H2O adsorbate on a clean NiO(100) substrate, 0.73 intact molecules per nm² by r²SCAN+rVV10 (remark: no Hubbard U) → sum of the net atomic Bader charges over the adsorbate 0.04 e, ΔE_vac on adsorption -0.08 eV, absolute net spin population of the adsorbate from Hirshfeld analysis 0.03 μ_B
surface-bound Ti(CH3)Cl on silicon-terminated C54-TiSi2(111) by rev-vdW-DF2 → Bader net charge Q_ads 0.12 e, ΔΦ_ads at an area of 1.36 nm² per adsorbate 0.14 eV, ω_max of the adsorbate (harmonic) 3013 cm⁻¹
Mo(OH)/Mo(111) by rev-vdW-DF2 → Bader net charge Q_ads -0.40 e, ΔΦ_ads at an area of 1.2 nm² per adsorbate -0.12 eV, ω_max of the adsorbate (harmonic) 3641 cm⁻¹
acetylacetone (enol) adsorbed on fluorinated anatase TiO2(101), with 5.2 terminal F and 5.2 bridging F per nm², coverage 0.86 per nm², intact by r²SCAN+rVV10 (remark: a bond of the surface opens) → sum of the net atomic Bader charges over the adsorbate 0.23 e, ΔE_vac on adsorption -1.80 eV
SiHOCH(CH2N(CH3)2)(CH3) adsorbed on the Ni termination of δ-Ni2Si(100) (unit cell with b < a < c) by rev-vdW-DF2 → Bader net charge Q_ads 0.38 e, ΔΦ_ads at an area of 1.05 nm² per adsorbate -0.83 eV, ω_max of the adsorbate (harmonic) 3047 cm⁻¹
atomic C on CH3C-precovered Rh(111) (5.0 CH3C/nm²), 1.01 nm² surface supercell by rev-vdW-DF2 → Bader net charge Q_ads -0.42 e, Δφ on adsorption 0.04 eV, ω_max of the adsorbate (harmonic) 563 cm⁻¹
TiHN on the N/Ti-terminated (100) surface of TiN by rev-vdW-DF2 → Bader net charge Q_ads -0.33 e, ΔΦ_ads at an area of 1.07 nm² per adsorbate 0.23 eV, ω_max of the adsorbate (harmonic) 1347 cm⁻¹
SiMe2(NMe2)2 adsorbed on 4H-SiC(0001), with one OH on each top Si atom, 1.02 intact molecules per nm² by r²SCAN+rVV10 (remark: an idealized termination) → sum of the net atomic Bader charges over the adsorbate 0.05 e, ΔE_vac on adsorption -0.46 eV
CHC(O)CCO/Ir(211) by rev-vdW-DF2 → Bader net charge Q_ads -0.65 e, ΔΦ_ads at an area of 1.09 nm² per adsorbate 0.66 eV, ω_max of the adsorbate (harmonic) 2981 cm⁻¹
Zr(NEtMe)4 adsorbed on amorphous InGaZnO4 with 6.9 OH per nm², 0.43 intact molecules per nm² by r²SCAN+rVV10 (remark: one small patch, and a learned potential made the glass; the surface is metastable, as it has a lower form; at best metastable, as a reacted form is lower in r2SCAN+rVV10) → sum of the net atomic Bader charges over the adsorbate 0.16 e, ΔE_vac on adsorption -0.24 eV
N2O on hydroxylated monoclinic HfO2(-111) with 2.3 terminal and 2.3 bridging OH per nm², 0.76 intact molecules per nm² by r²SCAN+rVV10 → sum of the net atomic Bader charges over the adsorbate 0.00 e, ΔE_vac on adsorption -0.15 eV
AlFI* on Al-terminated Al3Ta(110) by rev-vdW-DF2 → Bader net charge Q_ads -0.44 e, ΔΦ_ads at an area of 1.4 nm² per adsorbate 0.23 eV, ω_max of the adsorbate (harmonic) 509 cm⁻¹